Calculated properties

formula; space group; case; functional; remark; result
ordered Cs0.5Rb0.5Na2As0.25P0.75; Fmm2; -; r2SCAN; -; ΔH_mix relative to CsRbNa4As2 (Pmm2) and CsRbNa4P2 (Pmm2) 0.318 meV per atom
Ti5CuNi2; I4/mmm; -; r2SCAN+rVV10; doubtful: the cell and its end members may not have kept one structure; ΔH_mix relative to Ti5Ni3 (Im-3m) and Ti5Cu3 (Im-3m) 4.993 meV per atom
YCo2Zn (11-20) surface; R3m; 8.0-Å-thick slab; PBEsol; -; "mean distance to the closest neighbouring atom 2.427 angstrom; vertical distance between the film's topmost and bottommost nuclei 6.290 angstrom; separation of the closest pair of atoms 2.187 angstrom"
KCaBr3; R-3; -; HSE06; -; "computed max. energy gap near EF 5.945 eV; computed occupied-unoccupied gap 5.945 eV"
KNaEuNbO5; P4/nmm; (100) surface, 5.6 Å film; PBEsol; -; valence band maximum below the vacuum level 4.2 eV
La2Pt2In; P4/mbm; -; r2SCAN; -; "length of lattice vector a 7.950 angstrom; lattice parameter c 3.919 angstrom"
Co4Pt2Cu (11-20) surface; R-3m; 5.2-Å-thick slab; r2SCAN; -; workfunction 4.6 eV
Sc2Pd3PtZn3; Cm; -; PET-OMat-S (machine-learned potential); -; formation energy per atom -0.8 eV atom⁻¹